| crystal | system | functional | remark | result |
|---|---|---|---|---|
| (101̄0) surface of β-Si₃N₄ terminated by NH₂ (4.5 nm⁻²) and NH (4.5 nm⁻²) | etch step (*N)Si(OH)3 + H2O(g) → *NH + Si(OH)4(g) (H2O breaking the last Si-N back bond, with a neighbouring group of the surface as the proton's relay; once the site has reacted with 2 H2O; the site also has a dative bond to *NH2), in-plane cell area of 1.32 nm² | r2SCAN+rVV10 | - | slab valence band maximum (VBM) including surface states, relative to vacuum, before reaction -5.02 eV; pre-reaction lowest unoccupied energy level of the slab with respect to vacuum -0.95 eV |
| AlN(0001) covered with H | reaction SiH2Cl2(g) + H* → SiH2Cl* + HCl(g) (exchange with a surface group; the molecule's Si atom gives one of its own H atoms to the leaving group, and takes the surface's) at a surface Al atom, one top atom in four left bare, the rest capped with H, 1.00 nm² cell | r2SCAN+rVV10 | its k-points omit Γ, so the gap may be too wide | highest occupied orbital energy E_HOMO of the unreacted slab (vacuum level at zero) -8.14 eV; lowest unoccupied energy level of the starting slab with respect to vacuum -4.11 eV |
| hydroxylated α-cristobalite SiO₂(101) (4.9 OH/nm², single silanols) | etch step (*O)SiF(CH3)2 + H2O(g) → *OH + SiF(CH3)2(OH)(g) (H2O breaking the last Si-O back bond), in-plane cell area of 1.63 nm² | r2SCAN+rVV10 | - | slab valence band maximum (VBM) including surface states, relative to vacuum, before reaction -7.69 eV; pre-reaction lowest unoccupied energy level of the slab with respect to vacuum -1.24 eV; change Δp in the outward component of the cell's electric dipole moment from the starting surface to the activated complex -0.42 e Å |
| Si(100)(2×1) with two H atoms per dimer (one on each Si) | etch step (*Si)2(*SiH)Si• + SF4(g) → (*Si)2(*SiH)SiF + SF3(g) (the dangling bond taking F from SF4), in-plane cell area of 1.18 nm² | r2SCAN+rVV10 | its k-points omit Γ, so the gap may be too wide | slab valence band maximum (VBM) including surface states, relative to vacuum, before reaction -5.10 eV; pre-reaction lowest unoccupied energy level of the slab with respect to vacuum -3.97 eV |
| clean monoclinic ZrO₂(1̄11) | reaction GaMe3 → GaMe2* + Me* (dissociative adsorption), simulation cell of area 1.33 nm² | r2SCAN+rVV10 | - | highest occupied orbital energy E_HOMO of the unreacted slab (vacuum level at zero) -6.88 eV; lowest unoccupied energy level of the starting slab with respect to vacuum -2.72 eV; change in the cell's outward dipole with the products adsorbed, from the surface before the step -0.12 e Å |
| hydroxylated α-Al₂O₃ (0001) with a bridging OH density of 15.3 nm⁻² | reaction O-Ti(OiPr)3* + H2O → O-Ti(OH)(OiPr)2* + iPrOH (co-reactant's ligand exchange; following O-H* + Ti(OiPr)4 → O-Ti(OiPr)3* + iPrOH; the grafted Ti is bonded to one O and two OH of the surface), simulation cell of area 1.37 nm² | r2SCAN+rVV10 | - | post-reaction HOMO level of the slab relative to E_vac (any gaseous by-product removed) -5.67 eV; E_LUMO of the reacted slab vs. vacuum (any gas-phase product removed) -1.67 eV; Δμ_z per cell (z outward, surface after the step minus surface before, any gaseous product removed) 0.09 e Å |
| germanium (100)-(2×1) surface whose dimers each carry one OH and one H, with OH always on the same side of the row | etch step (*Ge)2(*GeH)Ge(OH) + HF(g) → (*Ge)(*GeH)GeF(OH) + *GeH (HF breaking the Ge-Ge back bond), the Ge atom with initial neighbours O 1.80 Å, Ge 2.44 Å, Ge 2.45 Å, Ge 2.52 Å, cleaving its 2.44 Å bond, 1.28 nm² slab cell | r2SCAN+rVV10 | its k-points omit Γ, so the gap may be too wide | slab valence band maximum (VBM) including surface states, relative to vacuum, before reaction -5.08 eV; pre-reaction lowest unoccupied energy level of the slab with respect to vacuum -3.68 eV |
| dimerized Si₀.₅Ge₀.₅(100)-(2×1) with all dimer atoms singly capped by hydrogen | etch step (*Si)GeH3 → *SiH + GeH2(g) (GeH2 leaving; once the site has reacted with 2 H2), initial-state bond distances at the Ge site: 1.53, 1.53 and 1.54 Å to H, 2.40 Å to Si, with two of these bonds (1.53, 2.40 Å) breaking, surface cell of 1.22 nm² | r2SCAN+rVV10 | its k-points omit Γ, so the gap may be too wide; may include the relief of strain in an etched pit; one random arrangement of the alloy | E_HOMO of the reacted slab (E_vac = 0, any gas product removed) -5.09 eV; E_LUMO − E_vac of the slab (after the step, any gaseous product desorbed) -3.26 eV |